SrAl2O(BO3)2 (No. 11)
functional: r2SCAN
calculated density: 3.17 g cm⁻³
atomisation energy per atom: 6.44 eV/atom

Cs3RbPtTe (No. 26)
functional: r²SCAN+rVV10
calculated density: 5.17 g cm⁻³
atomisation energy per atom: 2.61 eV/atom

ZrTiSe4 (No. 10)
functional: r²SCAN+rVV10
calculated density: 5.27 g cm⁻³
energy relative to competing phases: 19 meV per atom
atomisation energy per atom: 5.02 eV/atom

Pr8CoV3O16(AsO4)4 (I-42m)
functional: r2SCAN
calculated density: 5.06 g cm⁻³